Calculated properties

| formula | space group | case | theory | remark | result |
|---|---|---|---|---|---|
| Mo4CuAl3 | P3m1 | - | EAM (force field) | - | average volume per atom 16.7 Å³ per atom |
| NaTaN2 | I-42d | - | DFT-PBEsol | - | electron effective mass m* 0.72 m_e |
| NiAg2In4 | R-3m | - | r2SCAN+rVV10 | - | average volume per atom 21.3 Å³ per atom |
| YBiO4 | C2/c | - | PET-OMat-S (machine-learned potential) | - | average volume per atom 13.6 Å³ per atom |
| Sr2PtGe | Amm2 | - | rSCAN | doubtful: it includes the strain energy of another functional's geometry | E_f -0.80 eV atom⁻¹ |
| In3P2As | P3m1 | - | DFT-PBEsol | - | average volume per atom 26.3 Å³ per atom |
| K2PF5 | I4mm | - | HSE06+BSE | - | electron–hole binding energy of the lowest direct excitonic state 2.526 eV; energy of the first bright exciton 4.009 eV; n at 589 nm including e–h interaction 1.605 |
| CaPtAs | P-6m2 | - | PBEsol+SOC | doubtful | mean magnitude of the group velocity on the Fermi surface 6.313 10⁵ m/s |
| TiNb2CN2 | I4mm | - | LDA (VWN) | - | computed electronic band gap 0.00 eV |
| Pb2GeSe2Te | P3m1 | in the Pb2SnSe2Te lattice | evGW0@r2SCAN | - | computed electronic band gap 1.10 eV |
| V6ZnAu | Pm-3 | - | LDA+SOC | - | computed electronic band gap 0.00 eV |
| MoPt2 | Immm | uniaxially strained by -3% along [010], zero transverse strain | DFT-r2SCAN | without LO-TO splitting | ω_max(Γ) 200 cm^-1 |